Computed values

pristine Ru(0001), H2O adsorbed on a full inhibitor layer of acetic acid (bound by AcOH → C2H3O2* + ½ H2; 7.6 per nm²), surface cell area 1.57 nm² | r2SCAN+rVV10 (remark: includes a rearrangement of the surface) | shortest distance from the molecule's O to the surface's Ru: 2.14 Å | shortest distance from the molecule's H to the surface's O: 1.62 Å | net Bader charge of the adsorbed molecule: 0.09 e